First-principles data

When LaMgMnSnO6 in Pc is calculated with r²SCAN+U and HSE06, the maximum polar-mode LO frequency ωLO is 756 cm^-1. We ran r²SCAN and r²SCAN+rVV10 on the barium yttrium sulfide BaY2S4 in Pnma and found that its maximum polar-mode LO frequency ωLO is 349 cm^-1.